We ran r²SCAN on Al₂SrBa(110) surface (space group Cmcm) (4.4 Å thick film) and found that its avg. NN distance r_NN is 2.957 angstrom, its distance between the top and bottom atomic planes of the slab is 4.205 angstrom and its min. internuclear distance is 2.538 angstrom. We ran r²SCAN on Pd₄W(001) surface (space group I4/m) (7.6 Å thick film) and found that its avg. NN distance r_NN is 2.622 angstrom, its distance between the top and bottom atomic planes of the slab is 5.832 angstrom and its min. internuclear distance is 2.549 angstrom. When NiBaO₂(100) surface (space group Cmcm) (11.3 Å thick film) is calculated with r²SCAN, the avg. NN distance r_NN is 2.037 angstrom, the distance between the top and bottom atomic planes of the slab is 10.37 angstrom and the min. internuclear distance is 1.797 angstrom. When AlGaCu(100) surface (space group P4/nmm) (16.3 Å thick film) is calculated with r²SCAN, the avg. NN distance r_NN is 2.473 angstrom, the distance between the top and bottom atomic planes of the slab is 14.30 angstrom and the min. internuclear distance is 2.465 angstrom. We ran r²SCAN on Sn₂Ni₃Zr₂(112̄0) surface (space group R3m) (6.5 Å thick film) and found that its avg. NN distance r_NN is 2.595 angstrom, its distance between the top and bottom atomic planes of the slab is 4.627 angstrom and its min. internuclear distance is 2.507 angstrom. We ran r²SCAN on the (110) face of YbB₆ (ytterbium hexaboride) (space group Pm3̄m) (8.7 Å thick film) and found that its avg. NN distance r_NN is 1.834 angstrom, its distance between the top and bottom atomic planes of the slab is 7.540 angstrom and its min. internuclear distance is 1.623 angstrom. We ran r²SCAN on ZrHfCTe(112̄0) surface (space group P3̄m1) (8.7 Å thick film) and found that its avg. NN distance r_NN is 2.407 angstrom, its distance between the top and bottom atomic planes of the slab is 8.264 angstrom and its min. internuclear distance is 2.183 angstrom. We ran r²SCAN on the (100) surface of LaZn3Al (space group I4mm) (8.6 Å film) and found that its avg. NN distance r_NN is 2.639 angstrom, its distance between the top and bottom atomic planes of the slab is 6.607 angstrom and its min. internuclear distance is 2.451 angstrom. We ran PBEsol on a (001) film of TiPd2 (about 9 Å thick, with Co for the outermost Pd) and found that its avg. NN distance r_NN is 2.567 angstrom, its thickness d from the bottommost to the topmost atom is 6.728 angstrom and its substituent–host NN distance in the slab is 2.559 angstrom. We ran r²SCAN on the (101) surface of Ca4InSb (space group P4/mmm) (12.9 Å film) and found that its avg. NN distance r_NN is 3.213 angstrom, its distance between the top and bottom atomic planes of the slab is 10.80 angstrom and its min. internuclear distance is 3.136 angstrom. We ran r²SCAN on Al₉NbTi₂(001) surface (space group Immm) (5.7 Å thick film) and found that its avg. NN distance r_NN is 2.712 angstrom, its distance between the top and bottom atomic planes of the slab is 3.882 angstrom and its min. internuclear distance is 2.679 angstrom. We ran PBEsol on a (112̄0)-oriented slab of RbBS₂ (approximately 8 Å thick, with Na on the outermost Rb sites) and found that its avg. NN distance r_NN is 2.089 angstrom, its thickness d from the bottommost to the topmost atom is 6.750 angstrom and its substituent–host NN distance in the slab is 2.796 angstrom. When GaFeMn₂(110) surface (space group F4̄3m) (8.0 Å thick film) is calculated with PBEsol (remark: doubtful), the avg. NN distance r_NN is 2.393 angstrom, the distance between the top and bottom atomic planes of the slab is 6.609 angstrom and the min. internuclear distance is 2.338 angstrom. When the (110) surface of Ge4C (space group C2/m) (14.4 Å film) is calculated with PBEsol, the avg. NN distance r_NN is 2.070 angstrom, the distance between the top and bottom atomic planes of the slab is 12.90 angstrom and the min. internuclear distance is 1.870 angstrom. We ran HSE06 on the (110) surface of AcSCl (space group F-43m) (17.2 Å film) and found that its avg. NN distance r_NN is 2.980 angstrom, its distance between the top and bottom atomic planes of the slab is 15.50 angstrom and its min. internuclear distance is 2.858 angstrom. When Bi₃Pd₄(101) surface (space group I4/mmm) (3.5 Å thick film) is calculated with PBEsol, the avg. NN distance r_NN is 2.706 angstrom, the distance between the top and bottom atomic planes of the slab is 2.293 angstrom and the min. internuclear distance is 2.700 angstrom. When GaInLa₂(110) surface (space group Fm3̄m) (10.8 Å thick film) is calculated with r²SCAN, the avg. NN distance r_NN is 3.294 angstrom, the distance between the top and bottom atomic planes of the slab is 8.553 angstrom and the min. internuclear distance is 3.259 angstrom. When Zn₄Ag₃Co(110) surface (space group P4/mmm) (6.0 Å thick film) is calculated with r²SCAN, the avg. NN distance r_NN is 2.623 angstrom, the distance between the top and bottom atomic planes of the slab is 4.199 angstrom and the min. internuclear distance is 2.426 angstrom. We ran HSE06 on NbFr₂SeBr₅(100) surface (space group I4mm) (3.8 Å thick film) and found that its avg. NN distance r_NN is 2.786 angstrom, its distance between the top and bottom atomic planes of the slab is 3.644 angstrom and its min. internuclear distance is 2.304 angstrom. We ran PBEsol on a (101̄0)-oriented slab of Sn₃NiRu₂Sc₃ (film thickness ~13 Å, plane indexed on the ordered lattice, Hf replacing the outermost Sc atoms) and found that its avg. NN distance r_NN is 2.657 angstrom, its thickness d from the bottommost to the topmost atom is 11.03 angstrom and its substituent–host NN distance in the slab is 2.566 angstrom. When the (10-11) surface of ZnIr2Sn2 (space group P-3m1) (12.4 Å film) is calculated with r²SCAN, the avg. NN distance r_NN is 2.648 angstrom, the distance between the top and bottom atomic planes of the slab is 11.30 angstrom and the min. internuclear distance is 2.590 angstrom. We ran r²SCAN on MgNaSb(101) surface (space group P4/nmm) (11.8 Å thick film) and found that its avg. NN distance r_NN is 2.937 angstrom, its distance between the top and bottom atomic planes of the slab is 11.72 angstrom and its min. internuclear distance is 2.735 angstrom. When Rh₃Cr(0001) surface (space group P6₃/mmc) (6.3 Å thick film) is calculated with r²SCAN (remark: doubtful), the avg. NN distance r_NN is 2.644 angstrom, the distance between the top and bottom atomic planes of the slab is 4.283 angstrom and the min. internuclear distance is 2.639 angstrom. When Hf₄C₂AsSe(112̄0) surface (space group P6̄m2) (6.8 Å thick film) is calculated with r²SCAN, the avg. NN distance r_NN is 2.319 angstrom, the distance between the top and bottom atomic planes of the slab is 5.902 angstrom and the min. internuclear distance is 2.168 angstrom. When the (010) surface of MgHg2Se3 (space group Imm2) (12.9 Å film) is calculated with HSE06, the avg. NN distance r_NN is 2.593 angstrom, the distance between the top and bottom atomic planes of the slab is 11.00 angstrom and the min. internuclear distance is 2.565 angstrom. When AlBa₂SiP(010) surface (space group P2₁/m) (13.0 Å thick film) is calculated with HSE06, the avg. NN distance r_NN is 2.659 angstrom, the distance between the top and bottom atomic planes of the slab is 10.94 angstrom and the min. internuclear distance is 2.274 angstrom. When Hg₃STe₂(010) surface (space group Cmc2₁) (11.5 Å thick film) is calculated with r²SCAN, the avg. NN distance r_NN is 2.622 angstrom, the distance between the top and bottom atomic planes of the slab is 9.578 angstrom and the min. internuclear distance is 2.444 angstrom. When the (100) surface of TaPd (space group P4/nmm) (9.8 Å film) is calculated with r²SCAN, the avg. NN distance r_NN is 2.671 angstrom, the distance between the top and bottom atomic planes of the slab is 8.224 angstrom and the min. internuclear distance is 2.638 angstrom. We ran r²SCAN on HgCdSeTe(112̄0) surface (space group R3m) (6.7 Å thick film) and found that its avg. NN distance r_NN is 2.665 angstrom, its distance between the top and bottom atomic planes of the slab is 5.026 angstrom and its min. internuclear distance is 2.597 angstrom. When the (110) surface of BaCa2Mg (space group P4mm) (5.8 Å film) is calculated with r²SCAN, the avg. NN distance r_NN is 3.447 angstrom, the distance between the top and bottom atomic planes of the slab is 3.321 angstrom and the min. internuclear distance is 3.206 angstrom. We ran PBEsol on a (110) film of MgAg2Cu (about 11 Å thick, with Au for the outermost Ag) and found that its avg. NN distance r_NN is 2.684 angstrom, its thickness d from the bottommost to the topmost atom is 9.244 angstrom and its substituent–host NN distance in the slab is 2.664 angstrom. When NiTaHf₂(110) surface (space group P4/mmm) (6.6 Å thick film) is calculated with r²SCAN, the avg. NN distance r_NN is 2.703 angstrom, the distance between the top and bottom atomic planes of the slab is 4.453 angstrom and the min. internuclear distance is 2.560 angstrom.